Formula	Symmetry	Case	Theory	Result
α-Al2O3	No. 167	yttrium-nitrogen pair (Y(Al)–N(O)), charge 0, spin 1/2, about C1 symmetry, nucleus: Al with 5 O at 1.86 to 2.01 Å and 1 N at 1.99 Å, 1.99 Å from the atom with the most spin	PBEsol on HSE06 geometries	aluminum-27 nuclear quadrupole coupling eQV_zz/h -4.89 MHz; Voronoi spin population of the atom 0.001 electrons
wurtzite AlN	No. 186	magnesium-boron pair (Mg(Al)–B(Al)), charge 0, spin 1/2, about Cs symmetry, nucleus: Al with 4 N at 1.87 to 1.90 Å, 1.9 Å from the atom with the most spin	HSE06	aluminum-27 nuclear quadrupole coupling eQV_zz/h 4.79 MHz; asymmetry parameter of the electric-field-gradient (EFG) tensor 0.13; Voronoi spin population of the atom 0.003 electrons; l = 0 projected spin population in the atom's PAW sphere -0.003 electrons; l = 1 component of the spin population in the atom's PAW sphere -0.004 electrons; N_d↑ − N_d↓ in the atom's PAW sphere 0.004 electrons